Calculated properties

CuZn2Al (Pmmn) by r2SCAN => elastic constant (C11) 112 GPa, elastic constant (C12) 77.8 GPa, elastic constant (C13) 88.6 GPa, elastic constant (C22) 228 GPa, elastic constant (C23) 58.3 GPa, elastic constant (C33) 218 GPa
KCoZrS3 (Cmcm) by r2SCAN => magnetic moment 0.00 μB per atom
CuNiFe2Cr8S16 (R3m) by r2SCAN => effective density of valence states at 300 K 4.8e+20 per cm³, distance to the next valence band of its spin 0.01 eV, distance to the valence top of the other spin 0.12 eV
Fe3Ta2Se8 (Pbam) by r2SCAN => sizes of spin moments (with spin-orbit coupling, Fe) 2.38 μB, sizes of spin moments (with spin-orbit coupling, Ta) 0.20 μB, net spin moment (with spin-orbit coupling) 6.22 μB per formula unit
Ni6Pt2Ge (C2/m) by r²SCAN + SOC => magnetic anisotropy constant 2.61 MJ/m³, magnetic anisotropy energy 0.29 meV per magnetic atom, magnetic anisotropy field 16 T, magnetic hardness parameter 4.35, bound on the energy product 34 kJ/m³, spin magnetisation 0.42 T
lithium arsenide (P63/mmc) by r2SCAN => mean Bader basin volume (Li) 3.9 Å³, mean Bader basin volume (As) 52.2 Å³
TaSb3O8 (Pc) by r²SCAN + SOC => valence spin splitting 2 meV, conduction spin splitting 0.00 meV, conduction spin splitting coefficient α 0.08 eV Å
Ba4SrLa3Te8 (R-3m) by r²SCAN+rVV10 => quadrupole coupling size (La) 3.36 MHz, highest NQR line (La) 0.718 MHz
C7H5MnNO5 (P21/c) by HSE06 => theoretical band gap 3.31 eV
YPtAsO (P4/nmm) by r2SCAN => mean Bader charge (Y) 2.14 e, mean Bader charge (Pt) -0.55 e, mean Bader charge (As) -0.15 e, mean Bader charge (O) -1.44 e
Ca2CeHfN4 (P2/m) by r2SCAN => theoretical least direct gap with spin-orbit coupling 1.16 eV
HfRuPtCu (Pmmm) by r2SCAN => interband ε2 (0.5 eV) 44, interband ε2 (0.75 eV) 24, interband ε2 (1 eV) 22, interband ε2 (1.25 eV) 24, interband ε2 (1.5 eV) 23, interband ε2 (2 eV) 29